Calculated properties

Compound	Symmetry	Functional	Result
IrTb6Br10	P-1, triclinic	r2SCAN+rVV10	total magnetization excluding 4f moments 1 μB per formula unit; magnetic polarization J with 4f moments omitted 0.022 T
Ti3As	P4_2/n, tetragonal	DFT (r2SCAN)	EFG tensor eigenvalue V_zz for As 2.24 ×10²¹ V/m²; arsenic electric field gradient (EFG) asymmetry parameter 0.73; absolute value of the nuclear quadrupole coupling constant of arsenic 16.8 MHz; highest ν_NQR(As) 9.15 MHz